## Ni2InSb (space group Pmn21), (010) surface, 6.1 Å film
vdW-DF results
calculated band gap: 0.00 eV

## Al2GaInN4(100) surface (space group I-4, tetragonal), 6.8 Å film
PBE0@PBE results
calculated band gap: 1.95 eV

## PbPd2Y2(100) surface (space group P4/mbm, tetragonal), 3.9 Å film
vdW-DF-cx results
calculated band gap: 0.00 eV

## SSeSn2 (space group Amm2, orthorhombic), nanosheet, 3 layers
HSE06@PBE results
calculated band gap: 1.02 eV

## MgO2Zn (space group R3m, rhombohedral)
HSEsol results
calculated band gap: 3.29 eV
measured: Mg0.5Zn0.5O (alloy): band gap 4.5 eV (film, metastable solid solution)

## FHfN(100) surface (space group Pmn21, orthorhombic), 8.3 Å film
HSEsol results
calculated band gap: 2.95 eV

## indium nitride (space group F-43m, cubic)
HSE06 results
calculated band gap: 0.54 eV
measured: band gap 0.61 eV (zincblende, direct)

## Cl2O2TiZn (space group Pmm2, orthorhombic), nanosheet, 2 layers
PBE+D3(BJ) results
calculated band gap: 1.71 eV